Simulation summary

TaNbRu4Ni2 (I4/mmm, No. 139) by HISS -> lowest optical-branch frequency at the BZ center (negative for an imaginary mode) 95.67 cm-1
Ag4Zn2Si2Se7S (P1, No. 1) by PBEsol (remark: doubtful) -> low-frequency dielectric constant 10.7
HfZr2TiO8 (Pm, No. 6), at p = 1.5 GPa by HISS -> calculated smallest direct gap 6.195 eV
Cd4SSe2Te (P4/mmm) by SevenNet-l3i5 (machine-learned potential) -> lowest optical-branch frequency at the BZ center (negative for an imaginary mode) -60.28 cm-1
ZnCdGa4O8 (C2/m, No. 12) by PBEsol (remark: doubtful) -> mean clamped-ion dielectric constant 4.710, orientationally averaged refractive index in the long-wavelength limit 2.170
In2STe2 (Imm2, No. 44) by HISS -> calculated smallest direct gap 2.279 eV
NbMoSe3Te (P3m1) by rev-vdW-DF2 -> V/N 22.9 Å³/atom
Lu2S2Te (Immm, No. 71) by MACE-MPA-0 (machine-learned potential) -> arithmetic mean of the Voigt and Reuss shear moduli 26.37 GPa, Young's modulus (Voigt–Reuss–Hill average) 65.89 GPa, Hill-averaged Poisson ratio 0.249, polycrystalline longitudinal sound velocity 3.506 km/s, polycrystalline transverse sound velocity 2.026 km/s, Θ_D (elastic) 220.5 K
Mg3GaN3 (P4/mmm, No. 123) by TPSS -> density of states within about 0.2 eV of the Fermi energy 0.316 states/eV per atom
ScGa4AlN6 (P3m1) by HSE06 -> calculated E_gap 3.52 eV
Zn2Ge2P3Sb (C2, No. 5), under uniaxial strain of -3.6% in the [010] direction, other dimensions fixed by r2SCAN -> calculated E_gap 0.92 eV
YBi3O4Se2 (Amm2) by HSE12s -> calculated E_gap 2.14 eV
BaMg2InGa (I4mm, No. 107) by PBEsol -> elastic stiffness coefficient c33 63.08 GPa, elastic stiffness coefficient c44 30.24 GPa, direction-averaged Drude plasma frequency 4.504 eV, ω_p (basal plane) 4.099 eV, Drude plasma energy ħω_p along the c axis 5.221 eV, orientationally averaged ρλ figure of merit 17.32 10⁻¹⁶ Ω m²
BeSnP2 (I-42d, No. 122) by HSE06 -> calculated E_gap 1.67 eV
TaRh7 (Fm-3m, No. 225) by HSE06 -> Hill-averaged Poisson ratio 0.254, polycrystalline longitudinal sound velocity 6.214 km/s, polycrystalline transverse sound velocity 3.568 km/s, Θ_D (elastic) 490.8 K
Pt6InGe (I-42m, No. 121) by HSE06 -> V/N 15.7 Å³/atom